Calculated properties

monoclinic HfO2, C_O-C_O associate, charge +2, on the O site with 3 Hf at 2.04 to 2.14 Å, atom: C with 1 C at 1.25 Å and 3 Hf at 2.34 to 2.76 Å, part of the defect by PBEsol ΔSCF on r²SCAN geometries (remark: such values missed their lab check) -> C 1s BE shift referenced to the C_i defect with charge +4 -7.37 eV
gas-phase dissociative electron attachment e⁻ + SnCl3(dmae) → SnCl3⁻ + dmae, dmae: 2-dimethylaminoethoxo by r²SCAN-D4//ωB97X-D3(BJ) (remark: not checked against measurements) -> thermochemical reaction threshold ΔE(0 K) -0.69 eV
single Cu adatom on Cu(111) with 25% of the surface-layer atoms replaced by Mo by r²SCAN+rVV10 (remark: this method missed its lab check on metal adatoms; the added element's arrangement is assumed) -> adsorption energy referenced to the isolated gas-phase atom (negative if bound) -3.423 eV
gas-phase reaction C6H5NH2 + Si(OH)(OSiH3)3 → H2O + Si(OSiH3)3(NHC6H5), second reactant: a molecular model of a lone silanol; surface modeled: silica by transition-state theory with Eckart tunneling on PBE0-D3(BJ)//ωB97X-D3(BJ) (remark: not checked against measurements) -> log10 of the high-pressure-limit rate constant (cm³ molecule⁻¹ s⁻¹) at 100 °C -32.6, log10 of the high-pressure-limit rate constant (cm³ molecule⁻¹ s⁻¹) at 200 °C -29.6, log10 of the high-pressure-limit rate constant (cm³ molecule⁻¹ s⁻¹) at 300 °C -27.5, log10 of the high-pressure-limit rate constant (cm³ molecule⁻¹ s⁻¹) at 400 °C -26.0
gas-phase dissociative ionization e⁻ + Hf(MeCp)Me(OMe) → Hf(MeCp)Me⁺ + OCH3 + 2 e⁻ by PBE0-D3(BJ)//ωB97X-D3(BJ) (remark: not checked against measurements) -> thermochemical reaction threshold ΔE(0 K) 10.91 eV
reactant complex for WCl5 + Si(OH)(OSiH3)3 → W(OSi(OSiH3)3)Cl4 + HCl in the gas phase, doublet; second reactant: a molecular model of a lone silanol; surface modeled: silica by PW6B95-D3(BJ)//ωB97X-D3(BJ) (remark: not checked against measurements; strong spin-orbit coupling is left out) -> relative enthalpy at 298 K (vs. separated reactants) -92.1 kJ mol⁻¹
pristine Mo(110), surface Mo atom (bonded to H and 10 Mo; level with the adsorbate-free surface's top heavy atom; one of 2 alike) beside the adsorbed product of the step NMe2* → MeN=CH2* + H* (earlier: NMe2 is adsorbed alone), coverage 0.89 per nm² by r²SCAN+rVV10 (remark: the product may have lower forms) -> molybdenum–hydrogen bond length 1.91 Å, min. Mo-Mo bond distance 2.65 Å, largest bond length d(Mo–Mo) 3.14 Å
Pt [Fm-3m, no. 225], freestanding 0.45 nm thick membrane with (111) surface orientation, made, 2 atomic layers, 300 K, current along [10-1] by RPBE on rescaled PBEsol geometries (remark: not checked against measurements) -> Sharvin conductance per unit width 11.8 G₀/nm, ballistic Landauer conductance per cross-sectional area G/A 1.98 ×10¹⁵ S/m², ballistic conductance per unit area relative to bulk 0.987, σ/σ_bulk in the constant relaxation time approximation with τ = τ_bulk 0.920
alpha-AlF3 by RPBE//rev-vdW-DF2 (remark: not checked against measurements) -> enthalpy of formation at 298 K from solid Al and F2 gas at 1 bar (harmonic approximation) -3.351 eV/atom
Hf(NEtMe)4 adsorbed on amorphous Si3N4 with 4.3 NH2 and 4.3 NH per nm², coverage 0.43 per nm², intact by r²SCAN+rVV10 (remark: not checked against measurements; partly dissociated, with a bond stretched by over 18%; one small patch, and a learned potential made the glass; the surface is metastable, as it has a lower form; a bond of the surface opens) -> energy of adsorption, negative when adsorption is favorable -1.40 eV
polar orthorhombic (Pca21) HfO2 with Ti on 6.25% of the cation sites, (111) film at +2% biaxial strain, one quasi-random Hf30Ti2O64 cell, lowest unconstrained path found for polarization reversal in 32 formula units by r²SCAN+rVV10 (remark: not checked against measurements) -> ferroelectric switching barrier 38.8 meV per formula unit
4H-CSi, point defect Sb_Si, 4H polytype, hexagonal (h) Si site, charge +1 by DFT-PBEsol (remark: from a small supercell, whose images affect the defect strongly) -> minimum principal value of the onsite force-constant tensor Φii of the antimony atom 27.7 eV/Å², on-site IFC of Sb (intermediate axis) 28.5 eV/Å², maximum principal value of the onsite force-constant tensor Φii of the antimony atom 28.5 eV/Å²